ZnBeS2 [Pmc21] by r2SCAN => net magnetic moment 0.0 μB/atom